Simulation summary

compound & symmetry & method & result \\
\hline
trigonal NaLiTcF$_6$ & P$\bar{3}$1c & HSE06 & computed E$_g$ (direct) 5.90 eV \\
monoclinic BaSnBr$_6$ & C2/m & r²SCAN+rVV10 shifted to the HSE06 gap & n$_∞$ 2.06; optical permittivity ε$_{opt}$ 4.25; index of refraction n for 589 nm light 2.20; birefringence in the long-wavelength limit 0.164; birefringence at a wavelength of 589 nm 0.238; threshold energy for direct absorption of 1 per micrometer 2.49 eV \\